Computed values

r2SCAN+D3(BJ)-ATM gives Ga6AlCN6 in C2221 (far pair) (remark: doubtful: the moment doesn't fit the electron count, so bands are partly filled on this k-mesh) a cell spin magnetic moment of 1.4 μ_B and a maximum site-projected spin moment of 0.264 μ_B.
DFT-PBEsol predicts that neutral Cu at an interstitial site (Cu_i) in BaP2O4H4 in Ccce, No. 68 (44-site supercell) has a cell spin magnetic moment of 1 μ_B and a maximum site-projected spin moment of 0.664 μ_B.
r2SCAN+D3(BJ) gives a neutral F interstitial in ZrP2O6F2 in P-3 (33-atom cell) (remark: doubtful) a cell spin magnetic moment of 0.995 μ_B.
DFT-r2SCAN gives Na substituting for In (NaIn) in D019 Ni3In (1 out of 6) (remark: doubtful) a cell spin magnetic moment of 5.884 μ_B.
TM gives a neutral Hf vacancy defect (VHf) in ordered Hf0.5Ti0.5O2 in Pnc2, No. 30 (24-site supercell) a cell spin magnetic moment of 4 μ_B and a maximum site-projected spin moment of 0.579 μ_B.
DFT (LDA) predicts that O substituting for P (site 2 of 2) in Al2NP in P3m1 (1 in 8) (remark: doubtful) has a cell spin magnetic moment of 0.000 μ_B and a maximum site-projected spin moment of 0.000 μ_B.
DFT-r2SCAN predicts that a neutral As vacancy defect (VAs) (site 3 of 6) in InAl2As3 in P3m1, No. 156 (36-site supercell) (remark: doubtful) has a cell spin magnetic moment of 1 μ_B.
PBEsol+SOC gives Hf substituting for Bi (HfBi) in SrBi2O6 in P-31m, No. 162 (1 out of 6) a cell spin magnetic moment of 0.997 μ_B, a maximum site-projected spin moment of 0.096 μ_B and a maximum magnitude of the site-projected orbital moment of 0.002 μ_B.
DFT (LDA) predicts that a neutral As vacancy defect (VAs) (site 3 of 3) in ordered AlP0.25As0.75 in Pm, No. 6 (32-site supercell) (remark: doubtful: the moment doesn't fit the electron count, so bands are partly filled on this k-mesh) has a cell spin magnetic moment of 0.815 μ_B and a maximum site-projected spin moment of 0.055 μ_B.
SOGGA predicts that a neutral Al-on-Sb antisite (site 3 of 3) in InAl4Sb5 in I-4m2 (30-atom cell) (remark: doubtful) has a cell spin magnetic moment of 0.257 μ_B and a maximum site-projected spin moment of 0.018 μ_B.
DFT-r2SCAN predicts that N substituting for O (next to 1 Hf and 2 V) in V4HfTiO10 in Amm2 (1 in 30) has a cell spin magnetic moment of 23 μ_B and a maximum site-projected spin moment of 1.608 μ_B.
DFT (LDA) gives Ge substituting for N (GeN) in CsNO2 in P3_121, No. 152 (16.7% Ge substitution) a cell spin magnetic moment of 1 μ_B and a maximum site-projected spin moment of 0.188 μ_B.
DFT-r2SCAN predicts that Fe substituting for Mg (FeMg) (4-fold site) in hexagonal Mg3BN3 (1 out of 18) has a cell spin magnetic moment of 4 μ_B and a maximum site-projected spin moment of 3.415 μ_B.
r2SCAN+D3(BJ) predicts that Al substituting for N (AlN) in AgBC4N4 in P-43m, No. 215 (1 out of 16) has a cell spin magnetic moment of 2 μ_B and a maximum site-projected spin moment of 0.786 μ_B.
r2SCAN-L gives In substituting for Sc in Sc2MnS4 in I41/amd (1 in 8) (remark: not the ground state) a cell spin magnetic moment of 20 μ_B and a maximum site-projected spin moment of 4.257 μ_B.
DFT-PBEsol predicts that a neutral Ga vacancy defect (VGa) (site 3 of 4) in InGa2P3 in P3m1, No. 156 (36-site supercell) (remark: doubtful: the moment doesn't fit the electron count, so bands are partly filled on this k-mesh) has a cell spin magnetic moment of 0.817 μ_B and a maximum site-projected spin moment of 0.067 μ_B.
DFT-PBEsol predicts that a neutral Zr vacancy defect (VZr) (site 2 of 2) in Pb3Zr2TiO9 in P3m1, No. 156 (30-site supercell) (remark: doubtful: the moment doesn't fit the electron count, so bands are partly filled on this k-mesh) has a cell spin magnetic moment of 3.038 μ_B and a maximum site-projected spin moment of 0.867 μ_B.
AK13 gives a neutral F vacancy defect (VF) (4-fold site) in CaF2 in Pnma, No. 62 (24-site supercell) a cell spin magnetic moment of 0.999 μ_B and a maximum site-projected spin moment of 0.054 μ_B.
r2SCAN+rVV10 predicts that Ni substituting for Cu (NiCu) (2-fold site) in CuSbS2 in P-1, No. 2 (1 out of 8) has a cell spin magnetic moment of 1 μ_B and a maximum site-projected spin moment of 0.786 μ_B.
AM05 gives Br substituting for O (site 1 of 3) in Mg3V2O8 in Cmce (1 in 16) a cell spin magnetic moment of 1 μ_B and a maximum site-projected spin moment of 0.852 μ_B.
SCAN+rVV10 gives Fe substituting for Si (FeSi) in alpha-cristobalite SiO2 in P4_12_12, No. 92 (6.25% Fe substitution) a cell spin magnetic moment of 4 μ_B and a maximum site-projected spin moment of 3.235 μ_B.
r2SCAN+D3(BJ)-ATM gives Au substituting for V in NbVO5 in Pnma (1 in 4) (remark: doubtful) a cell spin magnetic moment of 0.500 μ_B and a maximum site-projected spin moment of 0.601 μ_B.
PBEsol+SOC gives neutral antisite Ca on the Ru sublattice (CaRu) in CaRu2O6 in P-31m, No. 162 (27-site supercell) (remark: doubtful: a missing or small moment may come from starting with too little spin, or none) a cell spin magnetic moment of 0.169 μ_B and a maximum site-projected spin moment of 0.039 μ_B.
MS-PBEl predicts that a neutral Ru vacancy defect (VRu) in NaSr2RuO6 in P2_1/c, No. 14 (40-site supercell) has a cell spin magnetic moment of 4 μ_B and a maximum site-projected spin moment of 0.691 μ_B.